{"compound": "low-density amorphous InGaZnO4 (5.53 g/cm³)", "system": "O atom (bonded to 2 In and 2 Zn; 2.90 Å from the defect) at interstitial H (charge +1; as a hydroxyl; nearest metals Ga at 2.4 Å, In at 2.7 Å, Ga at 2.8 Å, Zn at 2.9 Å and Ga at 2.9 Å)", "method": "HSE06 on r²SCAN geometries", "remark": "such values missed their lab check; a learned potential made the glass", "NQCC C_Q for ¹⁷O [MHz]": -4.40}
{"compound": "amorphous indium gallium oxide with an atomic In:Ga ratio of 3:1", "system": "O atom (bonded to 3 In; 2.73 Å from the defect) at an O vacancy holding two H (charge 0; as two H on metals; the missing O was bonded to 3 In; nearest metals In at 1.9 Å, In at 2.1 Å, In at 2.1 Å, In at 3.7 Å and In at 3.7 Å)", "method": "HSE06 on r²SCAN geometries", "remark": "such values missed their lab check; a learned potential made the glass", "NQCC C_Q for ¹⁷O [MHz]": -3.12}